Computed values

Compound	Space group	Case	Functional	Remark	Migration energy for three-dimensional diffusion excluding zero-point energy [eV]	Activation energy for three-dimensional migration including r2SCAN zero-point energy [eV]
hexagonal Zr	P63/mmc	N diffusing interstitially	r²SCAN+rVV10 on rescaled r²SCAN geometries	the same calculation in r2SCAN missed its lab check on diffusivities	2.50	2.48